Computed values

Compound & Case & Functional & Remark & Result \\
\hline
a-SnO2 & one triplet O2 molecule, at one cell's bottleneck, centred 1.37 Å from the nearest atom of the undisturbed glass, closest contact O to Sn 2.18 Å, at the transition state & r²SCAN+rVV10 & a learned potential made the glass; bonds of the glass change; the search can miss sites where the gas takes an electron or reacts; what the saddle joins is unconfirmed; the barrier is only a lower bound for its path; the gas is partly an ion, which semilocal DFT favours; some of the gas's spin passes to the glass; a lower path may be missing & Bader charge of the molecule -0.87 e; share of the free molecule's spin that stays on it 0.43; bond length in the molecule 1.343 Å; largest displacement of an atom of the glass 2.07 Å; strain energy of the glass 5.58 eV; strain energy that stays once the gas is removed 0.10 eV \\
a-Y2O3 & one triplet O2 molecule, at one cell's lowest site, centred 1.37 Å from the nearest atom of the undisturbed glass, closest contact O to O 2.54 Å, at rest & r²SCAN+rVV10 & a learned potential made the glass; bonds of the glass change; the search can miss sites where the gas takes an electron or reacts; counted from a lower form of the glass; the gas is partly an ion, which semilocal DFT favours; some of the gas's spin passes to the glass & Bader charge of the molecule -0.51 e; share of the free molecule's spin that stays on it 0.74; bond length in the molecule 1.279 Å; largest displacement of an atom of the glass 2.42 Å; strain energy of the glass 0.54 eV \\
amorphous ZnSnO3 & one H2O molecule, at one cell's lowest site, centred 1.4 Å from the nearest atom of the undisturbed glass, closest contact H to O 1.35 Å, at rest & r²SCAN+rVV10 & a learned potential made the glass; bonds of the glass change; for the intact gas, which may also react with the glass; the energy may include a settling of the glass & Bader charge of the molecule -0.03 e; longest bond length in the molecule 1.053 Å; largest displacement of an atom of the glass 1.44 Å; strain energy of the glass 1.02 eV \\
amorphous Zr2Al2O7 & one H2 molecule, at one cell's lowest site, centred 1.21 Å from the nearest atom of the undisturbed glass, closest contact H to Al 2.09 Å, at rest & r²SCAN+rVV10 & a learned potential made the glass; bonds of the glass change; for the intact gas, which may also react with the glass & Bader charge of the molecule -0.03 e; bond length in the molecule 0.754 Å; largest displacement of an atom of the glass 1.67 Å; strain energy of the glass 0.39 eV; strain energy that stays once the gas is removed 0.28 eV \\
a-Si2N2O & one N2 molecule, at one cell's bottleneck, in a ring of 7 Si, 5 N and 2 O atoms, centred 1.54 Å from the nearest atom of the undisturbed glass, closest contact N to O 2.27 Å, at the transition state & r²SCAN+rVV10 & a learned potential made the glass; for the intact gas, which may also react with the glass & Bader charge of the molecule -0.14 e; bond length in the molecule 1.116 Å; largest displacement of an atom of the glass 0.77 Å; strain energy of the glass 1.80 eV \\
amorphous SiO2 containing one OH for every six silicon atoms (simulated as Si36O75H6) & one NH3 molecule, at one cell's bottleneck, in a ring of 11 Si and 11 O atoms, centred 2.21 Å from the nearest atom of the undisturbed glass, closest contact H to O 2.02 Å, at the transition state & r²SCAN+rVV10 & the glass is a bond-switching model; a lower path may be missing & Bader charge of the molecule 0.02 e; longest bond length in the molecule 1.019 Å; largest displacement of an atom of the glass 1.28 Å; strain energy of the glass 0.52 eV; strain energy that stays once the gas is removed 0.04 eV \\
methyl-terminated OSG (SiCOH) with Me/Si = 1.0 (Si22C22O33H66 cell) & one NO molecule, at one cell's bottleneck, centred 1.57 Å from the nearest atom of the undisturbed glass, closest contact N to H 2.27 Å, at the transition state & r²SCAN+rVV10 & the glass is a bond-switching model; the search can miss sites where the gas takes an electron or reacts; what the saddle joins is unconfirmed; the top is approximate, as no saddle converged & Bader charge of the molecule -0.05 e; share of the free molecule's spin that stays on it 0.97; bond length in the molecule 1.166 Å; largest displacement of an atom of the glass 1.66 Å; strain energy of the glass 0.31 eV \\
SiO2 (amorphous, ordinary density, from bond switching) & one Cl2 molecule, at one cell's lowest site, centred 2.88 Å from the nearest atom of the undisturbed glass, closest contact Cl to O 3.10 Å, at rest & r²SCAN+rVV10 & the glass is a bond-switching model & Bader charge of the molecule 0.01 e; bond length in the molecule 1.981 Å; largest displacement of an atom of the glass 0.14 Å; strain energy of the glass 0.03 eV \\
amorphous ZrSiO4 & one H2 molecule, at one cell's lowest site, centred 2.79 Å from the nearest atom of the undisturbed glass, closest contact H to O 2.47 Å, at rest & r²SCAN+rVV10 & a learned potential made the glass & Bader charge of the molecule 0.00 e; bond length in the molecule 0.747 Å; largest displacement of an atom of the glass 0.06 Å; strain energy of the glass 0.01 eV \\
a-TiSi2O6 & one triplet O2 molecule, at one cell's lowest site, centred 2.97 Å from the nearest atom of the undisturbed glass, closest contact O to O 2.94 Å, at rest & r²SCAN+rVV10 & a learned potential made the glass; the search can miss sites where the gas takes an electron or reacts & Bader charge of the molecule -0.01 e; share of the free molecule's spin that stays on it 0.99; bond length in the molecule 1.225 Å; largest displacement of an atom of the glass 0.04 Å; strain energy of the glass 0.00 eV \\
a-MgSiO3 & one triplet O2 molecule, at one cell's bottleneck, in a ring of 2 Mg, 4 Si and 6 O atoms, centred 2 Å from the nearest atom of the undisturbed glass, closest contact O to O 2.31 Å, at the transition state & r²SCAN+rVV10 & a learned potential made the glass; bonds of the glass change; the search can miss sites where the gas takes an electron or reacts; a lower path may be missing & Bader charge of the molecule -0.15 e; share of the free molecule's spin that stays on it 0.94; bond length in the molecule 1.233 Å; largest displacement of an atom of the glass 1.60 Å; strain energy of the glass 1.21 eV; strain energy that stays once the gas is removed 0.17 eV \\
a-La2Si2O7 & one triplet O2 molecule, at one cell's lowest site, centred 2.35 Å from the nearest atom of the undisturbed glass, closest contact O to O 2.45 Å, at rest & r²SCAN+rVV10 & a learned potential made the glass; the search can miss sites where the gas takes an electron or reacts & Bader charge of the molecule -0.09 e; share of the free molecule's spin that stays on it 0.94; bond length in the molecule 1.222 Å; largest displacement of an atom of the glass 0.34 Å; strain energy of the glass 0.21 eV \\